When the Si–Ge complex (SiLa–GeLa) in hexagonal La2O3 (charge +1, spin 1/2, about C1 symmetry, nucleus: La with 7 O at 2.33 to 2.76 Å, 3.44 Å from the atom with the most spin, mean of 2 alike) is calculated with hybrid DFT (HSE06) (remark: this charge is never the stable one; the isotropic part lacks core polarization), the ¹³⁹La A-tensor principal component (smallest in magnitude) is 14.1 MHz, the lanthanum-139 principal hyperfine constant A2 (second largest in magnitude) is 15.7 MHz and the largest-magnitude principal value of the HFC tensor A(¹³⁹La) is 20.8 MHz.
We ran hybrid DFT (HSE06) on the Ta–La complex (TaHf–LaHf) in HfO2 (space group Pca2_1, no. 29) (charge -3, spin 1/2, about C1 symmetry, nucleus: La with 8 O at 2.23 to 2.57 Å, part of the defect, 3.59 Å from the atom with the most spin) (remark: hardly checked against measurements for such a metal; the electron may be partly the host's own; the isotropic part lacks core polarization) and found that its ¹³⁹La A-tensor principal component (smallest in magnitude) is -0.07 MHz, its lanthanum-139 principal hyperfine constant A2 (second largest in magnitude) is 0.30 MHz and its largest-magnitude principal value of the HFC tensor A(¹³⁹La) is 1.79 MHz.